Crystal, Case, Theory, Remark, Segregation energy from its most stable site in bulk Ru (negative if bound) [eV]
interstitial H at the asymmetric 70° grain boundary (10 -6 -4 1)/(8 -6 -2 -9) in hcp Ru, "site ranked 14 of 112 from the most stable by a learned potential, 0.99 solute atoms per nm²", RPBE, not checked against measurements, -0.25